DFT results

crystal & space group & system & theory & result \\
\hline
triclinic Hg$_{2}$Si$_{2}$O$_{5}$ & P1 & - & HSE06 & ΔE$_{f}$ -2.0 eV/atom \\
OsSbP & Pmn21 & - & r²SCAN+rVV10 & static k value 30 \\
cubic Li$_{2}$MgSb & Fm$\bar{3}$m & - & r²SCAN, for the best-conducting or the mean polarisation & photon energy at which the imaginary part of the interband dielectric function reaches 1 (highest-conductivity polarization or polarization average) 1.35 eV; lowest plasmon energy ħω_p (highest-conductivity or averaged polarization) 1.53 eV \\
orthorhombic K$_{5}$Sb$_{3}$ & Cmcm & - & r²SCAN+rVV10 & volume 39 Å³/atom \\
TaNiB2 & Pnma & (001) surface, no spin & r2SCAN & workfunction 4.9 eV \\
Li6BaPd & Immm & - & r2SCAN & density 2.50 g/cm^3; formation energy with respect to competing phases 52 meV/atom; cohesive energy per atom 2.05 eV/atom; electronic DOS g(E$_{F}$) 0.50 per eV per atom \\
hexagonal Sc$_{3}$Zr & P6$_{3}$/mmc & - & PBEsol & density 4.06 g/cm^3; electronic DOS g(E$_{F}$) 1.96 per eV per atom \\
rhombohedral sodium thioarsenite & R3c & - & GW (G0W0 from r²SCAN) & calculated band gap 3.9 eV \\